gas-phase dissociative ionization e⁻ + InCl(NMe2)2 → InCl(NMe2) + NMe2⁺ + 2 e⁻ by r2SCAN-D4//ωB97X-D3(BJ) (remark: not checked against measurements; a ground state's spin is unsure; the ion is taken intact, though it has a lower isomer) → thermochemical onset at 0 K 10.45 eV
reactant complex of the gas-phase abstraction Ni(dmap)2 + OH → Ni(CH3N(CH3)CH2CH(CH2)O)(dmap) + H2O, doublet; dmap: 1-dimethylamino-2-propoxide by r2SCAN-D4//ωB97X-D3(BJ) (remark: not checked against measurements) → enthalpy relative to the separated reactants at 298 K -186.3 kJ mol⁻¹
clean W(110), ordered monolayer of the thiol C10H5F17S (R-SH → RS* + ½ H2, R = 1H,1H,2H,2H-perfluorodecyl), 3.54 molecules per nm², 1 per cell by BEEF-vdW on rev-vdW-DF2 geometries (remark: not checked against measurements) → monolayer formation energy per molecule from the uncoated substrate and the vapor (negative values favorable) -2.90 eV, work function Φ of the uncoated substrate 5.06 eV
hydroxylated monoclinic ZrO$_2$($\bar{1}$11) with 4.5 bridging OH/nm², reaction O-H* + SiH(NMe2)3 → O-SiH(NMe2)2* + HNMe2 (first ligand exchange), 1.33 nm² cell by HSE06-D3(BJ)//r2SCAN+rVV10 (remark: not checked against measurements) → overall reaction energy, from separated reactants to separated products -0.90 eV, reaction energy ΔE, separated reactants → separated products, at the most favorable site found -1.73 eV, pre-desorption reaction energy, from separated reactants to adsorbed products -1.51 eV, desorption energy of the gaseous product 0.61 eV
wet chemical oxidation of the Ge-Si bond in SiGe (cluster model GeH$_2$(SiH$_3$)-SiH$_3$) by ClO⁻ in water, 3 further explicit waters, etchant at 1 mol/L, one-step oxidation by LC-ωPBE-D3(BJ)/SMD//B3LYP-D4 (remark: this method missed its lab check; the change with temperature is unreliable; ωB97M-V's barriers for Ge and SiGe are far above those from measured etch rates) → log10 of the reaction rate per bond in 1/s from the Eyring equation at 80 °C with 1 M etchant -0.3
clean (100) surface of TiN, reaction Mo(PhEt)2 → C16H19Mo* + H* (by C-H scission, with the H going to the surface's N; Mo(PhEt)2 = bis(ethylbenzene)molybdenum), 1.16 nm² cell by rev-vdW-DF2//r2SCAN+rVV10 (remark: r2SCAN+rVV10 missed its lab check on barriers; a structure isn't fully relaxed; crowded by its periodic images) → TS energy relative to separated reactants 0.16 eV
amorphous SiO2 with 4.1 OH per nm², reaction O-H* + Ru(cymene)(chd) → O-Ru(chd)(cymene·H)* (Ru(cymene)(chd) = (1,3-cyclohexadiene)(p-cymene)ruthenium) at a full inhibitor layer of (dimethylamino)trimethylsilane (bound by SiMe3(NMe2) + H* → SiC3H9* + C2H7N; 2.8 per nm²), less one molecule per cell,, 1.45 nm² cell, gas at 10 Pa by transition-state theory on ωB97M-V//r2SCAN+rVV10 (remark: not checked against measurements; one patch of a glass that a learned potential made; the product can fall back, so it assumes a further step that takes 1 s; the slab has a lower form; with estimated vibrations) → log10 of the net rate per site in s⁻¹ at 150 °C, ignoring competing reactions -22.3, log10 of the net rate per site in s⁻¹ at 250 °C, ignoring competing reactions -19.9, log10 of the net rate per site in s⁻¹ at 350 °C, ignoring competing reactions -19.3
the aqueous oxidation of the Si-H bond of Si(OH)2F-H by HO2⁻, 3 further explicit waters, etchant at 1 mol/L, multistep oxidation by DLPNO-CCSD(T)/CBS//B3LYP-D4 plus ωB97M-V/SMD solvation (remark: this method missed its lab check; the change with temperature is unreliable) → log10 of the reaction rate per bond in 1/s from the Eyring equation at 80 °C with 1 M etchant 4.0